Computed values

LDA predicts that Si-site Bi in Cu2SiS3 (Cmc21) (1/6 substitution) has a calculated largest gap near EF of 1.034 eV and a calculated energy gap between occupied and unoccupied states of 0.000 eV. Experiment gives undoped Cu2SiS3 (phase not stated) a band gap of 2.56 eV.